{"formula": "amorphous oxide with a metal composition of In:Ga:Zn = 2:3:1", "case": "H atom (neighbours Ga at 1.57 Å (which has 3 O), In at 2.36 Å (5 O); nearest O at 2.48 and 2.67 Å) at an O vacancy holding one H (charge -1; as H on metal; the missing O was bonded to 2 In, 1 Ga and 1 Zn; nearest metals In at 2.1 Å, Zn at 2.1 Å, Ga at 2.3 Å, In at 2.9 Å and Ga at 3.4 Å)", "xc": "HSE06 on r2SCAN geometries", "remark": "such values missed their lab check, which had only other elements; a learned potential made the glass; it may ionize in a larger cell; metals trap two of the electrons, and in HSE06 such forms are almost never as stable as charge +1", "quadrupole coupling C_Q of ²H [MHz]": 0.068, "field-gradient asymmetry η": 0.20}
{"formula": "zinc-blende GaAs", "sg": "F-43m", "case": "Mg on Ga's site next to a vacancy of As, charge +1, spin 1/2, about C3v symmetry, nucleus: As with 4 Ga at 2.45 to 2.46 Å, 6.03 Å from the atom with the most spin, mean of 6 alike", "xc": "HSE06", "remark": "this charge is never the stable one; not fully relaxed; the isotropic part lacks core polarization; in a test radical the isotropic part was over 25% off the all-electron value", "principal ⁷⁵As hyperfine value (smallest in size) [MHz]": 13.8, "principal ⁷⁵As hyperfine value (middle in size) [MHz]": 14.6, "principal ⁷⁵As hyperfine value (largest in size) [MHz]": 17.9}
{"formula": "Co on Si at the coincident-site interface of tetragonal MoSi2 (110) and β Si3N4 (0001)", "case": "1 solute per 0.53 nm², 3:1 surface unit cell match, twist angle 29.9°, Si3N4 strain 3.1% and 2.8%", "xc": "r2SCAN", "remark": "not checked against measurements; an idealized interface, with no sites tried inside the Si3N4", "segregation energy from a substitutional site in bulk MoSi2 (negative if bound) (most stable site) [eV]": -1.08}
{"formula": "In-doped GaN (P63mc, 2.78% of Ga sites substituted, 1.2×10²¹ cm⁻³)", "case": "periodic dopants in charge state q = 0, undoped lattice parameters from r2SCAN, w/o SOC", "xc": "LAK on r2SCAN geometries", "remark": "the same calculation in HSE06 missed its lab check", "calculated change in the band gap on doping (between the host-like band edges) [eV]": -0.054}
{"formula": "substitutional W on Si sites at the (114)[1-10] symmetric tilt grain boundary of C11b-MoSi2", "case": "0.81 nm² per solute atom", "xc": "RPBE", "remark": "not checked against measurements", "segregation energy from a substitutional site in bulk MoSi2 (negative if bound) (most stable site) [eV]": -2.71}
{"formula": "O vacancy with added H near the amorphous La2O3/amorphous HfO2 interface", "case": "distance from interface 1 into the amorphous HfO2: 0.5 Å", "xc": "HSE06", "remark": "one site in one model; a lower structure may be missing; the passivant doesn't stay bonded at the defect; includes a wider rearrangement of the stack; not checked against measurements", "binding energy (positive if bound) relative to interstitial H 3.5 Å into the amorphous HfO2 (Fermi level at the VBM of amorphous La2O3) [eV]": 0.81}
{"formula": "slab model of the orthorhombic Pca21 ZrO2 (101) surface (free-standing, 8 cation layers)", "case": "polar axis c, 1 × (3 O replaced by 2 N) per face per 37 Å² cell, faces labeled by the as-cut polarization", "xc": "r2SCAN+rVV10", "remark": "not checked against measurements; the film left that phase as it relaxed, and what it became depends on the search; the bare film is only metastable", "energy change from the bare film (per 3 O replaced by 2 N, taking up NH3 and giving off H2O, negative if favorable) [eV]": 4.083}
{"formula": "gaseous OiPr", "case": "name: isopropoxyl radical", "xc": "binary-encounter-Bethe (BEB) theory on G0W0 levels//ωB97X-D3(BJ)", "remark": "this method missed its lab check", "peak total electron-impact ionization cross section [Å²]": 9.97}
{"formula": "Cu2Al3", "sg": "P-3m1", "case": "free-standing 1.14 nm thick (10-10) film, 10 atomic layers, both faces Al-terminated", "xc": "PBEsol on rescaled r2SCAN geometries", "remark": "this method missed its lab check on elements' work functions", "work function [eV]": 4.39}
{"formula": "Ge(110):H, one H on each top Ge atom, after substituting Cl for 4.4 H per nm²", "case": "A = 1.36 nm² per surface cell", "xc": "r2SCAN+rVV10", "remark": "from a provisional projection", "mean Cl-Ge ICOHP (added Cl bonded to 1 Ge) [eV]": -6.00, "mean Cl-Ge bond order ICOBI (added Cl bonded to 1 Ge)": 0.85}
{"formula": "bare (100)-oriented silicon surface with asymmetric dimers in a primitive (2×2) pattern", "case": "C atom (bonded to 3 H and C; one of 9 alike) of intact adsorbed Ta(NtBu)(NEt2)3, adsorption density 0.42 nm⁻²", "xc": "PBEsol ΔSCF on r2SCAN+rVV10 geometries", "remark": "not checked against measurements; at best metastable, as a reacted form is lower", "core-level C 1s binding-energy shift (relative to C bonded to 3 H and C in gaseous Ta(NtBu)(NEt2)3, a mean over 9 such atoms) [eV]": 0.33}
{"formula": "TeO2 with an amorphous structure", "case": "reaction Te-O + H2O → Te-OH + H-O of one molecule with one Te-O bond, mean from a sample of 3 typical bonds", "xc": "rev-vdW-DF2 on r2SCAN+rVV10 geometries", "remark": "the same calculation in r2SCAN+rVV10 missed its lab check on reaction energies; a learned potential made the glass; many such bonds gave no path; at some sites the attacked bond doesn't fully break", "reaction energy (from the free gas and the empty glass, negative if favourable) [eV]": 0.27}
{"formula": "glassy InGaZnO4", "case": "In atom (bonded to 5 O and 1 H; to 5 O without the defect; 1.96 Å from the defect) at an O vacancy holding two H (charge 0; as one H on metal and a hydroxyl; the missing O was bonded to 3 In; nearest metals In at 2.0 Å, In at 2.2 Å, In at 2.3 Å, Zn at 3.0 Å and In at 3.2 Å)", "xc": "r2SCAN", "remark": "not checked against measurements; a learned potential made the glass; includes a lasting rearrangement of the glass; with the core hole its sign may differ", "initial-state In 1s binding-energy shift (relative to its element's mean in the defect-free film) [eV]": 0.15, "initial-state In 1s binding-energy shift (relative to the same atom without the defect) [eV]": 0.68}
{"formula": "ordered In0.5Ga0.5As", "case": "As primary knock-on atom (PKA), CuAu-ordered zinc blende structure, bonded to 2 Ga and 2 In, 144-atom cell at 0 K, kicked along [1 -0.15 -0.7], 42° from pointing at a bonded neighbour, on a line that passes 1.1 Å from the As atom 4.2 Å ahead, one trajectory after a recoil of 15.7 eV", "xc": "r2SCAN molecular dynamics", "kinetic energy of the struck atom (at 676.29 fs) [eV]": 0.14, "kinetic energy of the struck atom (at 1013.79 fs) [eV]": 0.22}
{"formula": "reaction Al(N(CH3)2)Cl* → Al(N(CH3)2)* + Cl* on Al/Cu-terminated η2-CuAl(001) (axes b < c < a)", "xc": "harmonic transition-state theory on rev-vdW-DF2", "remark": "this method missed its lab check on barriers", "log10 of the forward rate constant in s⁻¹ (200 °C)": 5.6, "log10 of the forward rate constant in s⁻¹ (300 °C)": 6.8, "log10 of the forward rate constant in s⁻¹ (400 °C)": 7.6, "log10 of the backward rate constant in s⁻¹ (300 °C, per site at unit coverages)": 8.5}
{"formula": "amorphous ternary oxide containing indium and gallium in a mole ratio of 1 to 5", "case": "O atom (bonded to 1 In and 2 Ga; to 1 In and 3 Ga without the defect; 2.66 Å from the defect) at an O vacancy holding one H (charge -1; as H on metal; the missing O was bonded to 3 Ga; nearest metals Ga at 2.0 Å, Ga at 2.2 Å, Ga at 2.2 Å, Ga at 3.4 Å and In at 3.5 Å)", "xc": "HSE06 on r2SCAN geometries", "remark": "such values missed their lab check; a learned potential made the glass; it may ionize in a larger cell; metals trap two of the electrons, and in HSE06 such forms are almost never as stable as charge +1", "quadrupole coupling C_Q of ¹⁷O [MHz]": 6.38}